{"compound": "Na4Ca2GeSe2", "space_group": "P-3m1", "method": "r²SCAN", "rigidity modulus [GPa]": 19, "Young's modulus E [GPa]": 48}
{"compound": "orthorhombic HgBeTe2", "space_group": "Pna2_1", "method": "r2SCAN+rVV10", "rigidity modulus [GPa]": 24, "Young's modulus E [GPa]": 63}
{"compound": "Ta35WN18", "space_group": "P1", "method": "r²SCAN", "rigidity modulus [GPa]": 160, "Young's modulus E [GPa]": 408}
{"compound": "tetragonal Sc2Os", "space_group": "I4/mmm", "method": "r²SCAN", "rigidity modulus [GPa]": 45, "Young's modulus E [GPa]": 115}
{"compound": "tetragonal Ba6Ga2O9", "space_group": "I4/m", "method": "r²SCAN", "rigidity modulus [GPa]": 34, "Young's modulus E [GPa]": 89}
{"compound": "monoclinic germanium", "space_group": "P2/m", "method": "r2SCAN+rVV10", "rigidity modulus [GPa]": 41, "Young's modulus E [GPa]": 104, "experiment": "Ge (Fd-3m): shear modulus = 54.5 GPa (isotropic aggregate from single-crystal elastic constants), Young's modulus = 133 GPa (polycrystal, 298 K)"}
{"compound": "orthorhombic Nb11MnSi24", "space_group": "C222", "method": "r²SCAN", "rigidity modulus [GPa]": 145, "Young's modulus E [GPa]": 342}
{"compound": "tetragonal NiPd2Pt2", "space_group": "P4/mmm", "method": "r²SCAN", "rigidity modulus [GPa]": 79, "Young's modulus E [GPa]": 211}
{"compound": "orthorhombic CeNiCu", "space_group": "Pnma", "method": "PBEsol", "rigidity modulus [GPa]": 27, "Young's modulus E [GPa]": 74}
{"compound": "Y5Ge4Te", "space_group": "Pmmn", "method": "r²SCAN", "rigidity modulus [GPa]": 47, "Young's modulus E [GPa]": 116}
{"compound": "tetragonal BaCu9Ge4", "space_group": "I4/mcm", "method": "r²SCAN", "rigidity modulus [GPa]": 60, "Young's modulus E [GPa]": 154}
{"compound": "rhombohedral NaTi3VO3", "space_group": "R3m", "method": "r2SCAN+rVV10", "rigidity modulus [GPa]": 105, "Young's modulus E [GPa]": 256}
{"compound": "orthorhombic Ag2SiSe3", "space_group": "Imm2", "method": "r²SCAN", "rigidity modulus [GPa]": 9, "Young's modulus E [GPa]": 26}
{"compound": "monoclinic Ti3CO", "space_group": "C2/c", "method": "r²SCAN", "rigidity modulus [GPa]": 101, "Young's modulus E [GPa]": 257}
{"compound": "tetragonal Ge2Si3", "space_group": "P4_12_12", "method": "r2SCAN+rVV10", "rigidity modulus [GPa]": 55, "Young's modulus E [GPa]": 136}
{"compound": "orthorhombic nickel monosilicide", "space_group": "Cmcm", "method": "r²SCAN", "rigidity modulus [GPa]": 44, "Young's modulus E [GPa]": 122, "experiment": "NiSi (Pnma): Young's modulus = 132 GPa (average for polycrystalline thin film)"}
{"compound": "Ba2Al2GeO3", "space_group": "R32", "method": "r²SCAN", "rigidity modulus [GPa]": 41, "Young's modulus E [GPa]": 101}
{"compound": "tetragonal OsInGa2", "space_group": "P-42_1m", "method": "r2SCAN+rVV10", "rigidity modulus [GPa]": 72, "Young's modulus E [GPa]": 183}
{"compound": "orthorhombic MnFe2Si3", "space_group": "Cmmm", "method": "r²SCAN", "rigidity modulus [GPa]": 133, "Young's modulus E [GPa]": 340}
{"compound": "hexagonal HfTi2WC4", "space_group": "P6_3/mmc", "method": "r²SCAN", "rigidity modulus [GPa]": 209, "Young's modulus E [GPa]": 506}
{"compound": "BaSr3B8S16", "space_group": "P222", "method": "r²SCAN", "rigidity modulus [GPa]": 26, "Young's modulus E [GPa]": 67}
{"compound": "chalcopyrite BeCN2", "space_group": "I-42d", "method": "r²SCAN", "rigidity modulus [GPa]": 307, "Young's modulus E [GPa]": 704}
{"compound": "hexagonal Sc2GaTe", "space_group": "P6_3/mmc", "method": "r²SCAN", "rigidity modulus [GPa]": 35, "Young's modulus E [GPa]": 89}
{"compound": "tetragonal BaRh5P3", "space_group": "P4/nmm", "method": "r²SCAN", "rigidity modulus [GPa]": 34, "Young's modulus E [GPa]": 88}
{"compound": "tetragonal Zr2IrPd2Cd2", "space_group": "I4/mmm", "method": "r²SCAN", "rigidity modulus [GPa]": 32, "Young's modulus E [GPa]": 89}
{"compound": "TaW2Ir", "space_group": "P4/nmm", "method": "r²SCAN", "rigidity modulus [GPa]": 93, "Young's modulus E [GPa]": 252}
{"compound": "monoclinic LaBiO3", "space_group": "C2/m", "method": "r2SCAN+U", "rigidity modulus [GPa]": 28, "Young's modulus E [GPa]": 70}
{"compound": "orthorhombic Zn2InAsSe2", "space_group": "Imm2", "method": "r2SCAN+rVV10", "rigidity modulus [GPa]": 28, "Young's modulus E [GPa]": 74}
{"compound": "tetragonal Ag2CdSiS4", "space_group": "I-4", "method": "r²SCAN", "rigidity modulus [GPa]": 16, "Young's modulus E [GPa]": 43}
{"compound": "tetragonal NbAlSb", "space_group": "P4/nmm", "method": "r2SCAN+rVV10", "rigidity modulus [GPa]": 72, "Young's modulus E [GPa]": 182}
{"compound": "monoclinic europium(II) metaborate", "space_group": "C2/c", "method": "r²SCAN", "rigidity modulus [GPa]": 45, "Young's modulus E [GPa]": 117}
{"compound": "monoclinic Ti9C6Sb2Cl4", "space_group": "C2/m", "method": "r²SCAN", "rigidity modulus [GPa]": 42, "Young's modulus E [GPa]": 111}